First-principles data

[HSE06@PBE] Sn2Ge2Se5S3, sheet, isotropic in-plane strain of +1.2%: calculated smallest valence-to-conduction band gap at the same k-point = 1.099 eV
[PBE] CdInAlO4 (R3m, no. 160), 15 GPa: calculated band gap = 1.18 eV
[PBE+U] La2FeCoO6 (P-1, no. 2): calculated band gap = 0.00 eV
[PBEsol] Ba2CaZr3O9 (P-3m1, no. 164): volume per atom = 14.3 Å^3/atom